First-principles data

With PBE+U, we obtain for RbNiVO4 in Pnma a magnetization M of 0.00 μB per atom.
With SCAN, we obtain for Mg4Ta2O9 in P-3 (remark: doubtful: it includes the strain energy of another functional's geometry) an E_form of -2.96 eV atom⁻¹.
Calculations on Zn4SSePo2 in I-42m (+2% uniaxial strain along [110]) with HSE06 hybrid DFT yield a V/N of 26.6 Å^3/atom.
Calculations on C2Cl6Zn in P21/c (at 2 GPa) with DFT-LDA yield an orientationally averaged effective hole mass (harmonic average) of 1.254 m_0.